First-principles data

When GaAl2P3 in Immm (constrained to the GaAl2As3 lattice) is calculated with HSE06, the density of states within about 0.2 eV of the Fermi level is 0.421 states/eV per atom. We ran r2SCAN+D3(BJ)-ATM on AuSn2In in I4/mmm and found that its density of states within about 0.2 eV of the Fermi level is 0.381 states/eV per atom.